Computed values

BLYP predicts that Si substituting for Ga (site 3 of 3) in Ga3Al5P5As3 (Cm) (1 in 6) (remark: doubtful: it includes the strain energy of another functional's geometry) has a ΔE_sub of 1.59 eV. HSE predicts that Ga incorporated on the Sb sublattice (Ga_Sb) in Pd2ZrSb (P6_3/mmc) (1 in 8) has a ΔE_sub of -0.20 eV. r²SCAN gives Sn incorporated on the Ga sublattice (Sn_Ga) in GaPd2Mg (P6_3/mmc) (1 in 8) a ΔE_sub of 0.39 eV. r²SCAN gives Zr incorporated on the Sc sublattice (Zr_Sc) (site 2 of 2) in GaInScN3 (P3m1) (1 in 6) a ΔE_sub of 1.05 eV. PET-MAD-S 1.6 (machine-learned potential) predicts that Pb incorporated on the Al sublattice (Pb_Al) in Al4AuPt (P4/mmm) (1 in 16) has a ΔE_sub of 1.56 eV. r²SCAN predicts that Ti substituting for Y in YIrGa (Pnma) (1 in 8) has a ΔE_sub of 1.02 eV. rVV10 predicts that Sb incorporated on the Mo sublattice (Sb_Mo) (site 2 of 2) in Mo2TiS6 (Cm) (1 in 6) has a ΔE_sub of 3.76 eV. MACE-MPA-0+D3(BJ) (machine-learned potential) gives Bi substituting for P in TaP (I41md) (1 in 18) a ΔE_sub of 4.17 eV.